Q: What does DFT-r2SCAN give for Re (space group P6₃/mmc) (in shear on (0001) along [1-100], other stresses relaxed) (remark: in r2SCAN the structure is unstable, or nearly so, even before it's strained)?
A: The strain normal to the shear plane at 8.4% shear strain is 0.2 %, the strain normal to the shear plane at 8.8% shear strain is 0.2 %, the strain normal to the shear plane at 9.2% shear strain is 0.1 %, the strain normal to the shear plane at 9.6% shear strain is 0.0 % and the strain normal to the shear plane at 10.5% shear strain is -0.1 %.

Q: What does HSE06 on r2SCAN geometries give for an In atom (bonded to 6 O; 3.45 Å from the defect) at an O vacancy holding two H (charge 0; as two H on metals; the missing O was bonded to 1 In and 2 Ga; nearest metals Ga at 2.1 Å, In at 2.1 Å, Ga at 2.4 Å, Ga at 3.2 Å and In at 3.7 Å) in amorphous In-Ga-Zn oxide (In:Ga:Zn = 3:2:1) (remark: such values missed their lab check, which had only other elements; a learned potential made the glass)?
A: The indium-115 quadrupolar coupling C_Q is 315 MHz.

Q: What does DFT-r2SCAN give for diffusion of interstitial Be in Hf (space group P6₃/mmc)?
A: The μ(Be) in the lowest-energy state is 0 Bohr magnetons, the relaxation volume in the lowest-energy state is 12.9 Å³ and the shortest Be-Hf distance in the lowest-energy state is 2.35 Å.

Q: What does r2SCAN+rVV10//rev-vdW-DF2 give for N₂H₄* → NH₂NH* + H* on Cp-precovered Mo(321) (2.4 Cp/nm²) (1.67 nm² cell) (remark: not checked against measurements; the layer has a lower arrangement that the search missed)?
A: The reaction energy E_rxn, non-interacting separate adsorbates is -0.96 eV.

Q: What does DFT-HSE06 give for a Mg substitutional on Hf next to a Sc substitutional on Hf (Mg(Hf)–Sc(Hf)) in ferroelectric orthorhombic HfO₂ (in its lowest form at each charge) (remark: the pair may not be bound; not checked against measurements)?
A: The ΔV_rel (q = -3, EF = EV) is 4.3 Å³, the relaxation volume (charge state -3, electron reservoir at the CBM) is 0.1 Å³, the dΔE_f/dε for (001) in-plane biaxial strain (positive in tension), q = -3, εF = 0 at the VBM is -48 meV/% and the strain sensitivity of the charged-state formation energy at the VBM, q = -3, uniaxial tensile stress along [100], signed per unit tensile strain is 39 meV/%.

Q: What does HSE06 on r2SCAN+rVV10 geometries give for Hf₀.₅Zr₀.₅O₂, polar orthorhombic phase (Pca21) (clamped to the polar phase's (101) plane at +1% biaxial strain, in its own lowest orientation, one quasi-random Hf16Zr16O64 cell) (remark: not checked against measurements)?
A: The energy difference from the polar Pca2_1 film, E − E_film(Pca2_1) is -0.2 meV per formula unit.

Task: estimate the HSE06-D3//r2SCAN+rVV10 result for SiH3(NMe2) adsorbed on 4H-SiC(000-1), with one H on each top C atom (coverage 1.02 per nm², intact) (remark: not checked against measurements).
Answer: electronic adsorption energy ΔE_ads, exothermic negative -0.52 eV

Q: What does r2SCAN + harmonic transition-state theory give for diffusion of interstitial Br in TiSi (space group Pnma) (at rest Br takes a site of Si and pushes that atom out, in the fastest direction, along [010], under 1 bar each of HBr and H2, as if the solution stayed dilute and no compound formed) (remark: not checked against measurements; the lowest interstitial has a host atom off its site, which may take a high barrier to reach; in the undisturbed crystal it would dissolve less, bind to vacancies more strongly and perhaps move faster; the small cell strains the interstitial, raising its energy; the small cell strains the saddle, raising its energy; one saddle of the network is mostly a move of host atoms, with an assumed prefactor; reaching this path from the most stable site may cost more)?
A: The log10 permeability in atoms/(m·s) at 100 °C is -99.7, the log10 permeability in atoms/(m·s) at 400 °C is -47.9 and the log10 permeability in atoms/(m·s) at 800 °C is -23.8.

Q: What does r2SCAN-D4/SMD//B3LYP-D4 give for the aqueous cleavage of the Sn-O bond of Sn(OH)2F-OSn(OH)3 (a cluster model of SnO2) by OH⁻ (3 further explicit waters, etchant at 1 mol/L, hydrolysis) (remark: this method missed its lab check; includes the metal's uptake of water; the metal may hold too few waters; forms with a further bridge, which can be much lower, were left out)?
A: The G_rel of the reactant complex (RC) at 25 °C, with the infinitely separated reactants set to zero is -184.4 kJ mol⁻¹ and the transition-state Gibbs energy with respect to the separated reactants (Sn–O scission, 25 °C) is -136.4 kJ mol⁻¹.

Task: estimate the DFT-r2SCAN result for a Zn atom (bonded to 4 O at 1.87 to 2.09 Å) in amorphous 1:4:1 indium-gallium-zinc oxide (defect-free, quenched sample 5) (remark: such values missed their lab check; a learned potential made the glass).
Answer: C_Q(⁶⁷Zn) 25.9 MHz and EFG tensor asymmetry 0.62

Task: estimate the ωB97X-D3(BJ) result for gas-phase ligand exchange between ScCl₃ and SiF₄ to form ScCl₂F and SiClF₃.
Answer: entropy of reaction at 298 K and 1 bar 22.3 J/(mol K) and ZPE correction to ΔH_rxn -1.5 kJ mol⁻¹

Task: estimate the DFT-r2SCAN result for an O atom (bonded to 2 In and 1 Ga; to 3 In and 1 Ga without the defect; 3.26 Å from the defect) at an O vacancy holding one H (charge -1; as H on metal; the missing O was bonded to 1 In, 2 Ga and 1 Zn; nearest metals Ga at 1.6 Å, Ga at 1.6 Å, Zn at 2.1 Å, In at 2.1 Å and In at 3.7 Å) in amorphous 2:1:1 indium-gallium-zinc oxide (remark: not checked against measurements; a learned potential made the glass; it may ionize in a larger cell; metals trap two of the electrons, and in HSE06 such forms are almost never as stable as charge +1; without the cell's charged background, about 0.2 eV higher per unit of positive charge; with the core hole its sign may differ).
Answer: initial-state ΔBE(O 1s) vs. the O mean in the defect-free film -0.02 eV and initial-state ΔBE(O 1s) vs. the same atom without the defect -0.17 eV

Task: estimate the RPBE//r2SCAN+rVV10 result for β-Si3N4(0001) with 6.0 OH and 6.0 NH per nm², after replacing 6.0 OH per nm² by Br (1.50 nm² cell) (remark: the starting surface has a lower form).
Answer: shift of the vacuum level from the unmodified surface, relative to the potential deep in the slab -0.13 eV

Task: estimate the result of a mean-field microkinetic model on rev-vdW-DF2 (worse than guessing on published processes) for thermal ALD of Ni on Ni(111) from Ni(tmeda)Cl2, then O2, then CH3OH (doses: 10 Pa for 2 s then 100 Pa for 10 s then 100 Pa for 10 s, with 5 s purges, tmeda: tetramethylethylenediamine) (remark: this model missed its lab check; may miss an oxide, with no Hubbard U; the model has no sink for the precursor's carbon, so any that stays limits growth; no growth of Ni; that may be false, as this functional puts deposition too far uphill).
Answer: net per-cycle Ni growth at 400 °C 0.00 atoms/nm²

Task: estimate the binary-encounter-Bethe (BEB) theory on G0W0 levels//ωB97X-D3(BJ) result for gaseous Fe(NO) (name: nitrosyliron) (remark: not checked against measurements; a ground state's spin is unsure; spin-contaminated).
Answer: electron-impact ionization rate constant (Maxwellian EEDF, Te = 2 eV) 6.2e-16 m³/s, electron-impact ionization rate constant (Maxwellian EEDF, Te = 3 eV) 3.2e-15 m³/s, electron-impact ionization rate constant (Maxwellian EEDF, Te = 5 eV) 1.4e-14 m³/s and electron-impact ionization rate constant (Maxwellian EEDF, Te = 10 eV) 5.8e-14 m³/s

Task: estimate the r2SCAN+rVV10 result for SiH2Cl2 adsorbed on bare Ag(111) (coverage 0.87 per nm², intact).
Answer: adsorbate net charge from Bader analysis -0.03 e and adsorbate-induced work function change -0.43 eV

Q: What does HSE06 (partly with r2SCAN force constants) + T-matrix and Boltzmann transport give for interstitial C in MgO (space group Fm-3m) (charge +4, no free-carrier scattering, 1e20 defects/cm³) (remark: the same calculation in r2SCAN missed its lab check on dopants that give free carriers; the defect's scattering is probably a little low)?
A: The phonon thermal conductivity at 300 K including only the defect's force-constant perturbation and not its mass is 33.5 W/mK.

Q: What does DFT-HSE06 give for C on As's site next to a vacancy of Ga in zinc-blende GaAs (space group F-43m) (net spin 2 μB at charge -2 and 1 μB at charge -3) (remark: the pair isn't bound at some charges; such barriers missed their lab check, and real ones can be far lower)?
A: The height of the crossing point above the initial-state minimum in the configuration coordinate diagram, electron capture at q = -2 is 0.16 eV, the Eb (Marcus), electron capture, q = -2 is 0.35 eV and the nonradiative hole capture barrier in the Marcus approximation, charge state -3 before capture is 0.33 eV.

Q: What does HSE06 on r2SCAN+rVV10 geometries give for Gd-doped m-Hf₀.₇₅Zr₀.₂₅O₂ (P21/c), 12.5 cat% Gd, with 3.12% compensating O vacancies (stress-free, one quasi-random Hf21Zr7Gd4O62 cell) (remark: not checked against measurements; 4f levels left out)?
A: The ΔE_HOMO relative to the polar Pca2_1 phase, aligned at the anions is -0.02 eV and the ΔE_CBM vs polar Pca21 phase (anion alignment) is -0.21 eV.

Q: What does PBEsol on HSE06 geometries give for a C substitutional on Al next to an Y substitutional on Al (C(Al)–Y(Al)) in sapphire (Al₂O₃) (charge 0, spin 1/2, about C1 symmetry, nucleus: Al with 6 O at 1.78 to 2.18 Å, 3.16 Å from the atom with the most spin, mean of 2 alike)?
A: The Voronoi spin population of the atom is 0.009 electrons.

Q: What does DFT-HSE06 give for an interface-adjacent H interstitial in the Al₂SiO₅/GaN(0001) heterostructure (1.8 Å into the GaN from interface 1, the Ga face, (0001), of GaN against Al2SiO5, bonded to 1 N at charge +1, bonded to 1 Ga at charge -1) (remark: one site in one model; shallow levels aren't counted; its depth differs with its charge)?
A: The preferred charge state in the p-type limit (Fermi level at the GaN VBM) is 1 e and the stable defect charge state at EF = EC of GaN is -1 e.

Q: What does optB88-vdW//rev-vdW-DF2 give for the AlH(CH₃)₂I* + Cu* → Al(CH₃)₂I* + CuH* step on Al/Cu-terminated θ-phase CuAl₂(101) (remark: the same calculation in rev-vdW-DF2 missed its lab check; a bond is so stretched that an adsorbate may be little more than its pieces; further bonds break past the saddle)?
A: The Ea relative to separately adsorbed reactants is 0.45 eV.

Task: estimate the r2SCAN-D4//ωB97X-D3(BJ) result for gas-phase ligand exchange between NbBr₅ and SiH₂I₂ to form NbBr₄I and SiH₂BrI (remark: not checked against measurements).
Answer: activation enthalpy at 298 K relative to the separated reactants on the singlet surface 70.8 kJ mol⁻¹

Task: estimate the r2SCAN+rVV10//rev-vdW-DF2 result for the reaction Si₃H₈* + Br* → SiH₃SiH₂SiH₂* + HBr* on Si-terminated NbSi₂(101̄2) precovered with 6.5 Br per nm² (1.53 nm² cell) (remark: the same calculation in rev-vdW-DF2 missed its lab check on clean surfaces' barriers; the surface itself rearranges; an adsorbed state may be short-lived; the layer rearranges into a higher form than its reference, and a lower one may exist; only an estimate, as no saddle converged).
Answer: Ea relative to separately adsorbed reactants 2.31 eV and activation energy of the reverse reaction from the separately adsorbed products 1.88 eV

Q: What does ωB97X-D3(BJ) give for the gas-phase protolysis WHCp2F + HF → WCp2F2 + H2?
A: The r(W–H) of the reacting bond in the first reactant is 1.69 Å, the W–H Mayer bond order in the first reactant (reacting bond) is 0.87, the Hirshfeld charge of W in the first reactant is 0.32 e, the length of the reacting H–F bond in the second reactant is 0.93 Å and the Mayer bond index for the H-F bond that reacts in the second reactant is 0.97.

Q: What does r2SCAN-D4//ωB97X-D3(BJ) give for gas-phase ligand exchange between CrO₂Cl₂ and AlH(CH₃)₂ to form CrH(O)₂Cl and Al(CH₃)₂Cl (remark: not checked against measurements; one step's saddle wasn't found in DFT)?
A: The enthalpy of the singlet transition state for step 1 of 2 relative to the separated reactants at 298 K is -23.6 kJ mol⁻¹.

Task: estimate the harmonic transition-state theory on r2SCAN+rVV10//rev-vdW-DF2 result for surface dissociation of AlH₂(dmap)* into AlH₂* and dmap* on Al-terminated Ni₂Al₃(101̄1) (dmap: 1-dimethylamino-2-propoxide) (remark: the same calculation in rev-vdW-DF2 missed its lab check on barriers; the surface itself rearranges; the barrier may be too low, as DFT didn't follow the whole path; DFT didn't follow the whole path).
Answer: log10 of the forward rate coefficient in s⁻¹ at 200 °C -4.2, log10 of the forward rate coefficient in s⁻¹ at 300 °C -1.2, log10 of the forward rate coefficient in s⁻¹ at 400 °C 1.0, log10 of the backward rate constant in site⁻¹ s⁻¹ at 300 °C and unit coverages 1.2 and log10 of the probability of reaction per surface impingement from the gas at 300 °C 0.0

Task: estimate the r2SCAN+rVV10 result for Na+Ga co-substituted ZnO in the zinc blende structure (cation site fractions: Na 8.33%, Ga 8.33%) (stress-free, one quasi-random Zn40Na4Ga4O48 cell).
Answer: effective number of nearest neighbors of O 3.8 and average bond length of O 1.960 Å

Task: estimate the r2SCAN-D4//ωB97X-D3(BJ) result for the gas-phase ion-pair formation e⁻ + NbCl5(SMe2) → NbCl5⁻ + Me2S⁺ + e⁻ (remark: not checked against measurements).
Answer: thermochemical threshold at 0 K 6.25 eV

Task: estimate the PBE0-D3(BJ)//ωB97X-D3(BJ) result for the gas-phase dissociative electron attachment e⁻ + MgCpPh → MgCp + Ph⁻ (remark: not checked against measurements).
Answer: thermochemical threshold at 0 K 2.06 eV

Q: What does DD-r2SCAN give for a F substitutional on O (F(O)) in alpha-BeO (net spin 1 μB at charge 0 and 0 μB at charge -1) (remark: one charge is never the lowest (negative U); such values missed their lab check)?
A: The relaxation energy in charge state 0, from the equilibrium geometry of charge state -1 is 2.57 eV, the Huang–Rhys factor in charge state 0, starting from the geometry of charge state -1 is 44, the effective phonon energy ħΩ in charge state 0, along the 0/-1 configuration coordinate is 53 meV, the relaxation energy in charge state -1, from the equilibrium geometry of charge state 0 is 2.35 eV, the Huang–Rhys factor in charge state -1, starting from the geometry of charge state 0 is 35 and the effective phonon energy ħΩ in charge state -1, along the 0/-1 configuration coordinate is 61 meV.

Q: What does ωB97X-D3(BJ) give for the TS of the protolysis HfCl₃F(g) + HF(g) → HfCl₂F₂(g) + HCl(g) (singlet path)?
A: The Hf-Cl distance (breaking bond) is 2.62 Å, the Mayer bond order for the Hf-Cl bond being cleaved is 0.55, the H-F distance (breaking bond) is 1.20 Å, the Mayer bond order for the H-F bond being cleaved is 0.38, the forming Hf–F bond length is 2.10 Å and the Hf–F Mayer bond order (forming bond) is 0.56.